ZB GaAs, Fe_i, charge +2, spin 2, about C3v symmetry, nucleus: As with 4 Ga at 2.43 to 2.46 Å, 4.7 Å from the atom with the most spin, mean of 3 alike by DD-PBE0 on HSE06 geometries (remark: the isotropic part lacks core polarization) → A_iso(⁷⁵As) 2.61 MHz, ⁷⁵As dipolar hyperfine coupling A_dip (A∥ = A_iso + 2A_dip) 0.82 MHz